Calculated properties

crystal & symmetry & method & cell parameter a [Å] & b lattice parameter [Å] & lattice parameter c [Å] \\
\hline
Mn$_4$NbTi$_3$ & Pmmm & r²SCAN & 2.990 & 4.225 & 8.418 \\